According to r2SCAN-D4/SMD//B3LYP-D4 with no outer waters, the aqueous conversion of [SrF(H2O)7]⁺ (distorted square antiprismatic, singlet) to [SrF(H2O)6]⁺ (pentagonal bipyramidal, singlet) (balanced by liquid water) (remark: not checked against measurements) has a ΔG⦵ at 25 °C of 14.9 kJ/mol.
According to PBE0-D3(BJ)/SMD//B3LYP-D4 with no outer waters, the aqueous conversion of [Sb(C3H2O4)(OH)(H2O)] (seesaw, singlet, ligand bound by 2 carboxyl O) to [Sb(C3H3O4)(OH)2] (trigonal pyramidal, singlet, ligand bound by 1 carboxyl O, protonated at carboxyl O) (balanced by liquid water; ligand, in any protonation state: malonate) (remark: not checked against measurements) has a ΔG⦵ at 25 °C of 6.0 kJ/mol.